Simulation summary

## adsorbed BF<sub>3</sub> on the O-terminated TiN(111) surface, where O fully occupies the next N layer and every third O carries one H, coverage 1.08 per nm², intact
r2SCAN+rVV10 results
remark: an idealized termination
shortest bond length between an B atom of the adsorbate and an O atom of the surface: 1.52 Å
closest H···F hydrogen-bonding contact, surface O-H as donor: 1.76 Å
largest Δr(B–F) upon adsorption: 0.083 Å

## BF<sub>3</sub> on am-SiO<sub>2</sub> with a surface OH concentration of 4.1×10¹⁴ cm⁻², coverage 0.69 per nm², intact
r2SCAN+rVV10 results
remark: one small patch, and a learned potential made the glass; the surface is metastable, as it has a lower form; at best metastable, as a reacted form is lower in r2SCAN+rVV10
shortest bond length between an B atom of the adsorbate and an O atom of the surface: 1.59 Å
closest H···F hydrogen-bonding contact, surface O-H as donor: 1.88 Å
largest Δr(B–F) upon adsorption: 0.101 Å

## BF<sub>3</sub> adsorbed on the hydroxylated (110) surface of rutile SnO<sub>2</sub> carrying 4.7 terminal and 4.7 bridging OH per nm², coverage 0.78 per nm², intact
r2SCAN+rVV10 results
remark: a bond of the surface opens
shortest bond length between an B atom of the adsorbate and an O atom of the surface: 1.49 Å
closest H···F hydrogen-bonding contact, surface O-H as donor: 1.63 Å
largest Δr(B–F) upon adsorption: 0.125 Å